Computed values

- zinc-blende GaAs (space group F-43m), complex of a S-on-As substitution and an As monovacancy, N↑ − N↓ equivalent to 1 μB at q = +1 and 0 μB at q = 0: HSE06 (remark: one charge is never the lowest (negative U); one vibration describes it poorly; from an extrapolated curve; such values missed their lab check) Huang–Rhys factor in charge state +1, starting from the geometry of charge state 0 53